An Al atom (bonded to 3 O at 1.86 to 1.90 Å and 1 Zr at 3.03 Å; 1.7 Å from the defect's centre; 1.7 Å into the amorphous Al2O3 from the interface) at an O vacancy (charge -1; spin moment 1 μB; 0.1 Å into the amorphous Al2O3 from the interface) in a stack of amorphous ZrO2 film on amorphous Al2O3 was studied in PBEsol ΔSCF on HSE06 geometries (remark: atoms' shifts narrowly missed their lab check; one small model of the interface; the frozen core made Al's shifts 12% off in test molecules), where its Al 2p binding energy shift due to initial-state effects, relative to the line averaged over the interior of the amorphous Al2O3 before the defect is introduced equals -0.36 eV and its core-hole relaxation contribution to the Al 2p chemical shift vs. the defect-free a-Al2O3 interior average equals -0.97 eV.